a fit to the RPA's screening (on r²SCAN's bands) run on AgZn₃InS₅ [P1] finished: range-separation parameter of the model dielectric function = 1.26 Å⁻¹
a fit to the RPA's screening (on r²SCAN's bands) run on Na₅H₇Se₄O₁₈ [P1̄] finished: range-separation parameter of the model dielectric function = 1.35 Å⁻¹
a fit to the RPA's screening (on r²SCAN's bands) run on MgCrO4 [Cmcm] finished: range-separation parameter of the model dielectric function = 1.38 Å⁻¹
a fit to the RPA's screening (on r²SCAN's bands) run on BaBi₂O₄ [C2/m] finished: range-separation parameter of the model dielectric function = 1.28 Å⁻¹